Simulation summary

We ran GGA-PBE on MnFe2Ni2 in #107 (ε_[001] = +1%, uniaxial) and found that its theoretical band gap is 0.00 eV.